crystal & symmetry & functional & refractive index at long wavelengths & electronic permittivity & refractive index at 589 nm & birefringence at long wavelengths & birefringence at 589 nm & onset of direct absorption at 1 per μm [eV] \\
\hline
La₂GeTaN₅ & Cmc2₁, no. 36 & r2SCAN shifted to the HSE06 gap & 2.75 & 7.55 & 2.99 & 0.223 & 0.278 & 1.88 \\
HfY₃Rb₃Se₈ & R3̄m, no. 166 & r2SCAN+rVV10 shifted to the HSE06 gap & 2.31 & 5.32 & 2.49 & 0.155 & 0.234 & 2.76 \\